1. GeC, sheet, two layers, parallel, C over Ge: rev-vdW-DF2 binding energy of the two layers 0.314 J/m²